First-principles data

cubic SnCaO3 / r2SCAN (remark: doubtful) / hole mass (harmonic mean over directions): 1.034 m_e
SbCl3 (R-3), at 1 GPa / LDA / hole mass (harmonic mean over directions): 1.673 m_e
ordered Al0.75Ga0.25As (P-43m), under biaxial strain of +4.5% in the (111) plane / r2SCAN / hole mass (harmonic mean over directions): 0.194 m_e
cubic perovskite HfSrO3 / AM05 (remark: doubtful) / hole mass (harmonic mean over directions): 1.224 m_e